Simulation summary

tetragonal W$_3$Mo$_5$ (#115), using the Ta$_3$Mo$_5$ cell parameters
functional: r²SCAN
remark: doubtful: the average over energy may be far from the value at the Fermi level itself, and can even change the other way
density of states within about 0.2 eV of the Fermi level: 0.515 states/eV per atom